Q: What does PBE give for trigonal CdZn5S3Se3 [P3m1, #156] (+1.5% shear strain between [1-100] and [11-20])?
A: The computed band gap is 1.09 eV.